PBEsol run on WMoN2 in P-6m2 finished: atomic volume = 10 Å³/atom